First-principles data

With MACE-MPA-0 (machine-learned potential), we obtain for the La(Y) defect in Y2RuNi (P4/mmm, #123) (sublattice concentration 1/16) a ΔE_sub of 0.4 eV.
With OFR2, we obtain for Ru2CoNi2Al5(110) surface (P4mm, #99) (8.3 Å thick film) an electronic DOS in a window of about ±0.2 eV centered on the Fermi energy of 0.541 states/eV per atom.
With GGA-PBEsol, we obtain for the neutral Se(i) defect in Pb7S5SeTe (Imm2, #44) (28-atom supercell, elemental reference states) (remark: doubtful: the cell may not be fully relaxed) a defect formation enthalpy ΔHf of 1.3 eV.
Calculations on Ru2Rh(10-10) surface (P-3m1, #164) (9.3 Å thick film) with r²SCAN yield a theoretical E_gap of 0.0 eV.
Calculations on Zn6SSe2Te3 (Pm, #6) with GGA-PBEsol yield a lattice parameter along the a axis of 7.107 Å, a b lattice parameter of 4.114 Å and a unit-cell edge length c of 10.04 Å.
Calculations on S substituting for O (4-fold site) in CaIrO3 (Cmcm) (1 in 18) with DFT-LDA yield an electronic DOS in a window of about ±0.4 eV centered on the Fermi energy of 0.527 states/eV per atom.
With HSE06+D3(BJ), we obtain for a two-dimensional structure of SnTe2 (R-3m, #166) (2-layer stack) a theoretical E_gap of 0.0 eV.
Calculations on a slab cut parallel to the (110) plane of VFe2Pt3 (t_film ≈ 8 Å, surface ∥ parent {110}_tet) with r²SCAN (remark: doubtful) yield a theoretical E_gap of 0.0 eV.
Calculations on MoCuAl2 (Cmmm, #65) with r²SCAN yield a lattice parameter along the a axis of 5.684 Å, a b lattice parameter of 7.207 Å and a unit-cell edge length c of 2.790 Å.
Calculations on HfPtZn (P21/m, #11) with GGA-PBEsol yield an electronic DOS in a window of about ±0.4 eV centered on the Fermi energy of 0.433 states/eV per atom.
With r²SCAN, we obtain for the neutral Vac(Y) defect in YCoSb2 (P4/nmm, #129) (32 atoms per supercell) an electronic DOS in a window of about ±0.4 eV centered on the Fermi energy of 0.496 states/eV per atom, a spin polarisation of the electronic states near the Fermi level of -16.66 %, a total magnetization of the cell of 10.58 μ_B and a largest single-site spin moment (m_max) of 1.490 μ_B.
Calculations on the neutral Vac(B) defect (site 1 of 2) in InAlB2N4 (Pm, #6) (32 atoms per supercell) with r²SCAN yield a total magnetization of the cell of 3 μ_B and a largest single-site spin moment (m_max) of 0.527 μ_B.
With GGA-PBEsol, we obtain for Ni4PdAlGa2 (P4/mmm, #123) an electronic DOS in a window of about ±0.4 eV centered on the Fermi energy of 0.418 states/eV per atom and a ΔE_mix vs. P4/mmm Ni4PdAl3 and P4/mmm Ni4PdGa3 of -4.559 meV/atom.
Calculations on TiCl2I (Cmcm) with PBEsol+DMFT yield a largest lasting magnetic moment of any d shell in the paramagnetic regime of 0.531 μ_B, a largest instantaneous d-electron local moment of 1.431 μ_B and a m*/m_band of 1.544.
With vdW-DF-C09, we obtain for WFePt2 (I4/mmm, #139) (remark: doubtful: it includes the strain energy of another functional's geometry) a ΔEf of -0.2 eV atom⁻¹.
Calculations on KRbSn2SO2 (C2/m, #12) with r2SCAN0 yield a theoretical E_gap of 2.0 eV.
Calculations on a slab cut parallel to the (001) plane of SrGe (roughly 10 Å in thickness, outermost Sr sites occupied by Ba) with r²SCAN yield a WF of 2.3 eV.
With v2-sregTM, we obtain for the neutral Vac(W) defect (next to 1 Ga and 9 Si) in W2GaSi3 (P4mm, #99) (24 atoms per supercell) an electronic DOS in a window of about ±0.4 eV centered on the Fermi energy of 0.321 states/eV per atom.
With GGA-PBEsol, we obtain for Sc8ZrN6 (R-3, #148) an electronic DOS in a window of about ±0.4 eV centered on the Fermi energy of 0.359 states/eV per atom, a modulus of rigidity (Hill average) of 78.98 GPa, a Hill-averaged Young's modulus of 197.8 GPa, an elastic stiffness constant C11 of 314.2 GPa, an elastic stiffness constant C12 of 77.17 GPa and an elastic stiffness constant C13 of 50.19 GPa.
With DD-RSH-CAM, we obtain for ordered Ge0.2Si0.8O2 (F222, #22) a theoretical largest spacing between adjacent energy levels near the Fermi level of 11.41 eV and a theoretical energy of the lowest unoccupied state relative to the highest occupied state of 11.41 eV.
Calculations on the Au(Nb) defect in monoclinic AlNbO4 (C2/m, #12) (sublattice concentration 1/6) with HSE (remark: doubtful: two programs disagree under PBEsol) yield a ΔE_sub of 13.5 eV.
Calculations on CaZn2Bi2 (P-3m1, #164) with GGA-PBEsol yield an average volume per atom of 27 Å^3/atom.
Calculations on a neutral Al vacancy in Hf4ZnAlN2 (P-6m2) (32-atom cell) with r2SCAN+SOC yield an electronic DOS in a window of about ±0.4 eV centered on the Fermi energy of 0.403 states/eV per atom.
With SCAN+rVV10, we obtain for the neutral Vac(Ca) defect in CaC6 (P63/mmc, #194) (42-atom simulation cell, Ca-rich chemical potentials) (remark: doubtful: it includes the strain energy of another functional's geometry) a defect formation enthalpy ΔHf of 0.9 eV.